hexagonal LiNa<sub>2</sub>Sb in P6<sub>3</sub>mc by DFT (LDA) => directional harmonic mean hole mass ⟨1/m<sub>h</sub>*⟩⁻¹ 0.268 m_0, VRH shear modulus G 10.98 GPa, Hill-averaged Young's modulus 28.03 GPa, highest Gamma-point phonon wavenumber of the calculated cell 345.1 1/cm, mixing enthalpy with respect to P63/mmc Na<sub>3</sub>Sb and P63/mmc Li<sub>3</sub>Sb 48.52 meV atom⁻¹, Hill-averaged Poisson ratio 0.276